the gallium aluminum arsenide GaAl2As3 in I-4m2 (under uniaxial strain of -1% in the [001] direction) was studied in DFT-r2SCAN, where its strain energy equals 0.598 meV per atom and its uniaxial stress (tension positive) equals -0.813 GPa.